Task: estimate the HSE06+D3(BJ) result for AlInSi<sub>2</sub>S<sub>6</sub> (space group Cm).
Answer: calculated electronic band gap 1.86 eV

Task: estimate the DFT-PBEsol result for TiAu<sub>4</sub>Al (space group Cmmm).
Answer: calculated electronic band gap 0.00 eV

Task: estimate the PET-OMAD-S+D3(BJ) (machine-learned potential) result for CaAg<sub>2</sub>Se<sub>2</sub> (space group P-3m1) (remark: without LO-TO splitting).
Answer: ω<sub>max</sub>(Γ) 204 1/cm

Task: estimate the DFT-PBEsol result for Na<sub>2</sub>Ca<sub>2</sub>PAs (space group P4mm).
Answer: min. optical phonon freq. at Γ (imag. as negative) -51.99 1/cm, mean electronic dielectric constant ε<sub>∞</sub> 6.656 and zero-frequency electronic refractive index (directional average) 2.580

Q: What does DFT (LDA) give for AgCoP (space group P4/nmm) (remark: doubtful)?
A: The mean atomic volume is 13.1 A^3/atom.

Q: What does DFT-PBEsol give for LiTiRuSb (space group F-43m)?
A: The mean atomic volume is 14.9 A^3/atom.

Task: estimate the HISS result for tetragonal WO<sub>3</sub> (space group P4/ncc) ((001) biaxial strain, ε = -1%).
Answer: highest zone-center phonon frequency of the computed cell 1149 1/cm, strain energy E<sub>s</sub> 0.978 meV/atom and avg. in-plane stress (+ = tension) -1.421 GPa

Task: estimate the PET-MAD-S 1.6 (machine-learned potential) result for B<sub>3</sub>N<sub>2</sub>P (space group Imm2) (-1.5% (100) biaxial strain, out-of-plane dimension fixed).
Answer: strain energy E<sub>s</sub> 8.228 meV/atom and avg. in-plane stress (+ = tension) -11.88 GPa